Calculated properties

Compound & Symmetry & Method & Result \\
\hline
ScMo5 & C2/m & MACE-MPA-0 (machine-learned potential) & Hill shear modulus 90.88 GPa; Hill Young's modulus E$_{H}$ 243.6 GPa; VRH Poisson's ratio 0.340; polycrystalline P-wave velocity 6.502 km s⁻¹; shear sound speed (polycrystalline) 3.201 km s⁻¹; θ$_{D}$^el 421.4 K \\
HgCd$_{2}$S$_{2}$Se & Imm2 & PET-OMAD-S (machine-learned potential) & Hill shear modulus 15.27 GPa; Hill Young's modulus E$_{H}$ 42.01 GPa; VRH Poisson's ratio 0.376; polycrystalline P-wave velocity 3.562 km s⁻¹; shear sound speed (polycrystalline) 1.589 km s⁻¹; θ$_{D}$^el 180.1 K \\
AuInSn & P4/nmm & PET-OMAD-S (machine-learned potential) & Hill shear modulus 14.18 GPa; Hill Young's modulus E$_{H}$ 39.71 GPa; elastic stiffness constant C$_{11}$ 71.71 GPa; elastic stiffness constant C$_{12}$ 61.17 GPa; elastic stiffness constant C$_{13}$ 56.99 GPa; elastic stiffness constant C$_{33}$ 116.1 GPa \\
LiNbOsSn & F-43m & GGA-PBEsol & Hill shear modulus 80.76 GPa; Hill Young's modulus E$_{H}$ 211.0 GPa; elastic stiffness constant C$_{11}$ 253.6 GPa; elastic stiffness constant C$_{12}$ 145.1 GPa; elastic stiffness constant C$_{44}$ 105.5 GPa \\
monoclinic AlNbO4 & C2/m & r²SCAN & Hill shear modulus 83.44 GPa; Hill Young's modulus E$_{H}$ 218.9 GPa; VRH Poisson's ratio 0.312; polycrystalline P-wave velocity 8.394 km s⁻¹; shear sound speed (polycrystalline) 4.388 km s⁻¹ \\
K$_{4}$Ca$_{2}$Cd$_{2}$Bi$_{3}$Sb & Fmm2 & HISS & Hill shear modulus 12.68 GPa; Hill Young's modulus E$_{H}$ 31.65 GPa; max. Γ phonon freq. (computed cell) 204.2 cm⁻¹; energy of mixing ΔE$_{mix}$ (reference states: K$_{2}$CaCdSb$_{2}$ and K$_{2}$CaCdBi$_{2}$, both in space group P-4m2) 0.867 meV per atom; VRH Poisson's ratio 0.248; polycrystalline P-wave velocity 2.864 km s⁻¹ \\
Ti$_{3}$GaB & Cmcm & PET-OMAD-S (machine-learned potential) & Hill shear modulus 76.83 GPa; Hill Young's modulus E$_{H}$ 191.6 GPa; max. Γ phonon freq. (computed cell) 620.6 cm⁻¹; VRH Poisson's ratio 0.247; polycrystalline P-wave velocity 6.668 km s⁻¹; shear sound speed (polycrystalline) 3.864 km s⁻¹ \\
B$_{5}$Bi$_{2}$As$_{2}$Sb & R3m & MACE-MPA-0 (machine-learned potential) & Hill shear modulus 47.63 GPa; Hill Young's modulus E$_{H}$ 124.9 GPa; elastic stiffness constant C$_{11}$ 171.8 GPa; elastic stiffness constant C$_{12}$ 67.32 GPa; elastic stiffness constant C$_{13}$ 75.35 GPa; elastic stiffness constant C$_{33}$ 219.1 GPa \\
NaInP$_{2}$Se$_{3}$S$_{3}$ & P1 & rVV10 & Hill shear modulus 13.31 GPa; Hill Young's modulus E$_{H}$ 33.89 GPa; VRH Poisson's ratio 0.273 \\
CsNa2ScP2O8 & P-3m1 & GGA-PBEsol & Hill shear modulus 42.09 GPa; Hill Young's modulus E$_{H}$ 105.2 GPa; elastic stiffness constant C$_{11}$ 155.2 GPa; elastic stiffness constant C$_{12}$ 58.18 GPa; elastic stiffness constant C$_{13}$ 43.99 GPa \\
rock salt NaH & - & PET-OMAD-S (machine-learned potential) & Hill shear modulus 18.23 GPa; Hill Young's modulus E$_{H}$ 42.99 GPa; elastic stiffness constant C$_{11}$ 45.46 GPa; elastic stiffness constant C$_{12}$ 10.75 GPa; elastic stiffness constant C$_{44}$ 18.84 GPa; VRH Poisson's ratio 0.179 \\
Cs$_{3}$WO$_{3}$F$_{3}$ & R3 & r²SCAN & Hill shear modulus 9.29 GPa; Hill Young's modulus E$_{H}$ 25.47 GPa; elastic stiffness constant C$_{11}$ 45.13 GPa; elastic stiffness constant C$_{12}$ 31.24 GPa; elastic stiffness constant C$_{13}$ 26.53 GPa; elastic stiffness constant C$_{33}$ 39.09 GPa \\